Calculated properties

In5AlAs2Sb4 [P3m1], (0001) plane strained biaxially by +2%; MACE-MPA-0 (machine-learned potential); volume: 33.7 Å³ per atom
Hf2V3Rh [R-3m]; PBEsol; lowest optical phonon at the zone centre (negative if imaginary): 135.1 cm⁻¹; resistivity from phonons at 300 K (in the basal plane): 33.44 μΩ cm; resistivity from phonons at 300 K (along c): 25.71 μΩ cm; electron-phonon coupling constant λ: 0.240; electrons' mean free path at 300 K: 6.727 nm
Ni6GaAs [P4/mmm]; rev-vdW-DF2; calculated band gap: 0.00 eV
PdRuGe [P63/mmc]; r2SCAN+D3(BJ)-ATM; density of states within about 0.2 eV of the Fermi level: 0.723 states/eV per atom
Zr2Ru3GeSi3 [Amm2]; r²SCAN; density: 7.666 g/cm³; mean distance to the nearest neighbour: 2.541 Å; lattice constant a: 3.543 Å; lattice constant b: 11.91 Å; lattice constant c: 6.598 Å; mean distance from the Ge site to its 5 nearest neighbours: 2.699 Å
ellisite (Tl3AsS3), using the Tl3SbS3 cell parameters; MS0; calculated band gap: 1.64 eV
ordered Zn0.75Hg0.25S [P-43m]; WC; highest zone-centre vibration of the computed cell: 315.8 cm⁻¹
ZnSnCl6 [R-3]; PET-MAD-S 1.6+D3(BJ) (machine-learned potential) (remark: without LO-TO splitting); highest zone-center phonon frequency: 313 cm⁻¹
MgSe2 [R-3m], (0001) plane strained biaxially by +1.2%; PBEsol (remark: without LO-TO splitting); highest zone-center phonon frequency: 274 cm⁻¹
Si3CGe2 [I-4m2], -1.2% strain applied along the [110] axis; LDA; density of states within about 0.2 eV of the Fermi level: 0.070 states/eV per atom; energy relative to the unstrained cell: 1.093 meV/atom; uniaxial stress, positive in tension: -1.696 GPa
Ba3Ti2S7 [I4/mmm], on the lattice of Ba3Hf2S7; HSE12; calculated band gap: 0.95 eV
ordered TaW0.5Mo0.5 [Fm-3m]; HSE06; calculated band gap: 0.00 eV
LiTl2AlCl6 [Fm-3m]; SevenNet-0 (machine-learned potential); lowest optical phonon at the zone centre (negative if imaginary): 14.50 cm⁻¹
Hf2RuZn [Fm-3m]; PBEsol; formation energy: -0.37 eV per atom
CaAuSi3 [I4mm], using the CaCuSi3 cell parameters; PBEsol; resistivity from phonons at 300 K (in the basal plane): 13.84 μΩ cm; resistivity from phonons at 300 K (along c): 45.83 μΩ cm; electron-phonon coupling constant λ: 0.494; electrons' mean free path at 300 K: 9.020 nm
Sr2RuRhSi2 [P-4m2]; HSE06 (remark: doubtful: it includes the strain energy of another functional's geometry); formation energy: -0.80 eV per atom
Pt5Sn [C2/m]; PET-OMat-S (machine-learned potential) (remark: doubtful: it relaxed to a cell whose proportions differ from the given one's by over 8%); volume: 16.5 Å³ per atom
wurtzite-kesterite Ag2ZnSnS4, ε_biax = +1.5% in the (001) plane, all other strains zero; HSE06 (remark: without LO-TO splitting); highest zone-center phonon frequency: 349 cm⁻¹
GaAlPSb [P-4m2]; PET-OMAD-S (machine-learned potential); bulk modulus: 63 GPa
rock-salt SnTe; HSE06; calculated smallest direct gap: 0.282 eV [observed: band gap 0.18 eV (NaCl type, at L)]
Zr4AlC2As [P-6m2]; HSE06; formation energy: -0.97 eV per atom
kesterite Cu2ZnSnS4; LDA (remark: doubtful: the gap is so narrow that the bands may be crossed or inverted); calculated smallest direct gap: 0.090 eV
Hf2PdTe6 [R-3]; PET-OMAD-S (machine-learned potential); shear modulus (Hill average): 11.65 GPa; Young's modulus (Hill average): 30.58 GPa; highest zone-centre vibration of the computed cell: 181.4 cm⁻¹; Poisson's ratio (Hill average): 0.312; longitudinal speed of sound in a polycrystal: 2.292 km/s; transverse speed of sound in a polycrystal: 1.197 km/s
Ti7Mo [P4/mmm]; MS-B86bl; density of states within about 0.2 eV of the Fermi level: 1.899 states/eV per atom